Computed values

## monoclinic HfTiWVO8 (space group Pm)
PBEsol results
remark: doubtful: the cell and its end members may not have kept one structure
mixing energy relative to HfTi2VO8 and HfW2VO8 in the Pm structure: -9.521 meV/atom